At the BEEF-vdW level, the (11-20) surface of CoNi [P-6m2] (7.4 Å film) shows a near-Fermi-level density of states (DOS, window half-width ≈ 0.2 eV) of 1.442 states/eV per atom, an electron spin polarization in an energy window around EF of -82.38 % and a maximum site-projected spin moment of 1.939 μ_B. According to DFT-LDA, the (11-20) surface of Ti3AgS6 [R-3, #148] (t_film = 11.7 Å) has a near-Fermi-level density of states (DOS, window half-width ≈ 0.2 eV) of 0.402 states/eV per atom.